With DFT-PBEsol, we obtain for D03 Cu3Al (-0.75% equibiaxial strain in (110)) a DOS within ~0.2 eV of E_F of 0.263 states/eV per atom, an average v_F of 11.83 10⁵ m/s, an energy difference ΔE with respect to the unstrained lattice of 1.487 meV/atom and a mean biaxial stress (tension positive) of -2.397 GPa.
With r2SCAN0+SOC, we obtain for ordered Ga0.5Al0.5As in P3m1 a theoretical minimum direct band gap of 2.436 eV.
Calculations on Mg3Hg4Se2Te5 in R3m (uniaxially strained by -0.8% along [0001]) with DFT-r2SCAN yield a theoretical minimum direct band gap of 0.197 eV.
With vdW-DF-cx, we obtain for Hf4Fe3Zn in P4/mmm a theoretical bandgap energy of 0.00 eV.